{"compound": "AcIr2Zn4", "space_group": "P42/mnm", "system": "(111) surface", "method": "DFT-r2SCAN", "surface energy σ [J m⁻²]": 1.2}
{"compound": "(010)-oriented As2 Sc3 Se1 surface", "space_group": "Immm, no. 71", "method": "r2SCAN+rVV10", "E_vac − EF [eV]": 3.4}
{"compound": "Pb1 S2 Tl2", "space_group": "P3̄m1, no. 164", "method": "DFT-HSE06", "calculated band-gap energy [eV]": 0.2}
{"compound": "B2 Ru2 Th1", "space_group": "Fddd, no. 70", "method": "DFT-r2SCAN", "enthalpy of formation [eV atom⁻¹]": -0.6}
{"compound": "(111̄)-oriented B1 Cd11 Hg12 O24 surface", "space_group": "C2/m, no. 12", "method": "DFT-r2SCAN", "remark": "perhaps lowered by a distortion", "surface energy σ [J m⁻²]": 0.2}
{"compound": "Ca3Fe3SbSi2O14", "space_group": "P321", "method": "DFT-HSE06", "calculated direct gap Eg^dir [eV]": 4.33, "density [g cm⁻³]": 3.93, "ΔE vs. competing phases [meV per atom]": 21}
{"compound": "Sc4Ge3", "space_group": "I-43d", "method": "DFT-r2SCAN", "average volume per atom [Å³/atom]": 20}
{"compound": "Cu2GaBSe4", "space_group": "I-4", "system": "(110) surface", "method": "r2SCAN+rVV10", "semilocal EA [eV]": 3.62, "ionisation energy I at the semilocal level [eV]": 5.14}